First-principles data

Crystal & Space group & Method & Electron effective mass m* [mₑ] \\
\hline
InYAl2N4 & Cm & DFT-PBEsol & 0.22 \\